Simulation summary

DFT (r2SCAN) gives an O atom (bonded to 3 In and 1 Zn; 3.88 Å from the defect) at interstitial H (charge +1; as a hydroxyl; nearest metals Zn at 2.3 Å, In at 2.6 Å, Ga at 2.6 Å, Zn at 2.7 Å and In at 3.0 Å) in amorphous InGaZnO<sub>4</sub> cooled from the melt at 270 K/ps (remark: such values missed their lab check; a learned potential made the glass) a NQCC C_Q for ¹⁷O of 3.14 MHz and an asymmetry η<sub>Q</sub> of the quadrupole coupling tensor of 0.88.